| Formula | Case | Method | Net spin on all the C atoms [electrons] | Net spin on all the P atoms [electrons] | Net spin on all the Si atoms [electrons] |
|---|---|---|---|---|---|
| 4H-SiC | P–vacancy complex (P_C–v_C), 4H polytype, charge +2, spin 1/2, on the quasi-cubic site of C and the quasi-cubic site of C, about C1 symmetry | r²SCAN on HSE06 geometries | 0.31 | 0.01 | 0.69 |